{"formula": "Zr4Rh7Si6", "sg": "Im-3m", "xc": "r²SCAN", "mean Bader basin volume (Zr) [Å³]": 12.8, "mean Bader basin volume (Rh) [Å³]": 17.6, "mean Bader basin volume (Si) [Å³]": 14.2}
{"formula": "LaY4Ag5", "sg": "P4/mmm, no. 123", "xc": "r²SCAN", "resistivity times mean free path along worst axis [×10⁻¹⁶ Ω m²]": 20.6}
{"formula": "Li2Zr(PO4)2", "sg": "P-3, no. 147", "xc": "r²SCAN", "electron effective mass [electron masses]": 8.40}
{"formula": "BaSrPbBr6", "sg": "P-31c, no. 163", "xc": "r2SCAN+rVV10", "quadrupole coupling size (Br) [MHz]": 74.8, "highest NQR line (Br) [MHz]": 43.2}
{"formula": "CoCr3(PO4)4", "sg": "Pm", "xc": "r2SCAN+U", "hole mass (along c) [m_e]": 2.3, "hole mass (along a) [m_e]": 3.3, "hole mass (along b) [m_e]": 16}
{"formula": "TlCaTeI", "sg": "R3m", "xc": "r2SCAN+rVV10", "computed band gap [eV]": 2.29}
{"formula": "Ni6Ge2H", "sg": "Fm-3m, no. 225", "xc": "r²SCAN", "states at the Fermi level per eV per atom of its element (Ni 3d)": 0.42, "states at the Fermi level per eV per atom of its element (Ge 4s)": 0.005, "states at the Fermi level per eV per atom of its element (Ge 4p)": 0.31, "states at the Fermi level per eV per atom of its element (H 1s)": 0.016}
{"formula": "K2H2P2O6·H2O", "sg": "P21/c, no. 14", "xc": "HSE", "computed band gap [eV]": 6.68}
{"formula": "cubic Laves phase NdMg2", "xc": "r²SCAN", "nearest neighbours (Mg–Mg) [Å]": 3.07, "nearest neighbours (Nd–Mg) [Å]": 3.60}
{"formula": "TlNbV2O8", "sg": "Pnma", "xc": "HSE", "computed least direct gap [eV]": 3.62, "computed band gap with spin-orbit coupling [eV]": 3.62, "computed least direct gap with spin-orbit coupling [eV]": 3.62}
{"formula": "Pr3MoO7", "sg": "P212121, no. 19", "xc": "r2SCAN+U", "distance to the next valence band of its spin [eV]": 0.00}
{"formula": "Rb4PdSbCl12", "sg": "P4/mmm, no. 123", "xc": "r2SCAN+rVV10", "mean Bader basin volume (Rb) [Å³]": 26.8, "mean Bader basin volume (Pd) [Å³]": 12.7, "mean Bader basin volume (Sb) [Å³]": 14.4, "mean Bader basin volume (Cl) [Å³]": 29.4}
{"formula": "K3YSc2S6", "sg": "C2/m, no. 12", "xc": "r²SCAN", "hole mass (along a) [m_e]": 0.58, "hole mass (along b) [m_e]": 0.58, "hole mass (normal to the ab plane) [m_e]": 4.7}
{"formula": "RuAl5", "sg": "I4/mcm", "xc": "r²SCAN", "colour CIELAB (L*)": 76, "colour CIELAB (a*)": -2, "colour CIELAB (b*)": 2, "colour CIELAB (C*)": 3}
{"formula": "Sm(NH2SO3)3·H2O", "sg": "P-1, no. 2", "xc": "r2SCAN+rVV10", "bulk over shear modulus": 1.80, "longitudinal sound speed [km/s]": 4.34, "transverse sound speed [km/s]": 2.45, "mean sound speed [km/s]": 2.73, "Debye temperature [K]": 372, "minimum lattice thermal conductivity [W/(m K)]": 1.1}
{"formula": "Zr3VTe8", "sg": "C2/m, no. 12", "xc": "r2SCAN+rVV10", "magnetisation [T]": 0.057, "spin polarisation at Fermi level [%]": 61}
{"formula": "Sc4Mg3Ru", "sg": "P4/mmm", "xc": "r²SCAN", "permittivity at 633 nm (ε1)": -3.4, "permittivity at 633 nm (ε2)": 15}
{"formula": "BaAg2AsTe4", "sg": "I222, no. 23", "xc": "r2SCAN+rVV10", "resistivity times mean free path along worst axis [×10⁻¹⁶ Ω m²]": 44.7}
{"formula": "La2Ni4AgAs3", "sg": "P-4m2, no. 115", "xc": "r²SCAN", "reflectance (450 nm) [%]": 44, "reflectance (550 nm) [%]": 44, "reflectance (633 nm) [%]": 47, "reflectance (650 nm) [%]": 47}
{"formula": "V2NiPd6", "sg": "Fmmm", "xc": "r²SCAN", "quadrupole coupling size (Ni) [MHz]": 12.3, "highest NQR line (Ni) [MHz]": 6.65}
{"formula": "BiMgSc2O6", "sg": "R3, no. 146", "xc": "r2SCAN shifted to the HSE06 gap", "refractive index at long wavelengths": 2.35, "electronic permittivity": 5.52, "refractive index at 589 nm": 2.32, "birefringence at long wavelengths": 0.071, "birefringence at 589 nm": 0.360, "onset of direct absorption at 1 per μm [eV]": 1.34}
{"formula": "Na2ZnBr4", "sg": "Pnma, no. 62", "xc": "HSE", "computed least direct gap [eV]": 5.13, "computed band gap with spin-orbit coupling [eV]": 4.96, "computed least direct gap with spin-orbit coupling [eV]": 4.96}
{"formula": "Y8Sn3GeTe4", "sg": "R-3m, no. 166", "xc": "r2SCAN+rVV10", "permittivity at 633 nm (ε1)": 5.6, "permittivity at 633 nm (ε2)": 11}
{"formula": "SbOF3", "sg": "Imma", "xc": "r2SCAN+rVV10", "distance to the next valence band [eV]": 0.45}